formula	space group	system	functional	result
ordered PbS0.5Te0.5 (11-20)	R-3m	4.4 Å film	HSEsol	theoretical electronic band gap 2.08 eV
AlIn2Sb3	I-4m2	-	PBE+D3(BJ)	theoretical lowest direct band-gap energy E_dir 0.349 eV